First-principles data

Task: estimate the DFT-r2SCAN result for BaAlGaSe4 [Ama2] (+3% strain along [001], no Poisson relaxation) (remark: without LO-TO splitting).
Answer: highest optical phonon frequency at Γ 380 cm⁻¹